| compound | symmetry | case | theory | remark | surface energy σ [J/m2] |
|---|---|---|---|---|---|
| inverse Heusler Mn₂RuSi(110) slab | - | t_film = 6.1 Å | MACE-MPA-0 (machine-learned potential) | - | 2.03 |
| ruthenium zinc boride RuZnB₄ | Pmm2, #25 | (110) surface plane, t_film = 9.8 Å | DFT-PBE | - | 0.92 |
| chalcopyrite InGaP₂(110) slab | I-42d, #122 | t_film = 4.0 Å | DFT-PBEsol | - | 0.63 |
| tetragonal HfO₂(101) slab | - | t_film = 11.7 Å | WC | doubtful: it includes the strain energy of another functional's geometry | 1.19 |
| LiNbO3-type ZnGeO₃(11-20) slab | R3c, #161 | t_film = 5.0 Å | PET-OMAD-S (machine-learned potential) | - | 1.08 |
| magnesium zinc oxide Mg₃ZnO₄ | P4/mmm, #123 | (110) surface plane, t_film = 4.2 Å | DFT-PBE | doubtful: it includes the strain energy of another functional's geometry | 0.90 |
| tantalum niobium phosphide Ta₂NbP₃ | P-62m, #189 | (10-10) surface plane, t_film = 14.8 Å | PET-OMat-S (machine-learned potential) | - | 2.36 |
| HgMg₃S₂Te₂(11-20) slab | P3m1, #156 | t_film = 4.3 Å | WC | doubtful: it includes the strain energy of another functional's geometry | 0.34 |
| Si₂CGe(11-20) slab | P3m1, #156 | t_film = 5.1 Å | DFT-PBE | doubtful: it includes the strain energy of another functional's geometry | 0.64 |
| Ag₂PdSn intermetallic | Pmn2₁, #31 | (100) surface plane, t_film = 9.4 Å | DFT-PBEsol | - | 0.92 |
| Hf₃As₂S₃(10-10) slab | P-62m, #189 | t_film = 18.5 Å | MACE-MPA-0 (machine-learned potential) | - | 1.39 |
| MnFe₆ intermetallic | C2/m, #12 | (100) surface plane, t_film = 13.3 Å | DFT-PBEsol | doubtful: it includes the strain energy of another functional's geometry | 3.38 |
| NiSi | Pmmn | (001) surface, 9.4 Å film | DFT-r2SCAN | doubtful: it includes the strain energy of another functional's geometry | 2.03 |
| Ga₂AlPAs₂(11-20) slab | P3m1, #156 | t_film = 8.0 Å | DFT-PBEsol | - | 0.75 |
| magnesium zinc oxide MgZnO₂ | R-3m, #166 | (11-20) surface plane, t_film = 9.0 Å | DFT-PBE | doubtful: it includes the strain energy of another functional's geometry | 1.69 |
| MnCdPI(11-20) slab | P3m1, #156 | t_film = 3.9 Å | DFT-PBE | - | 0.12 |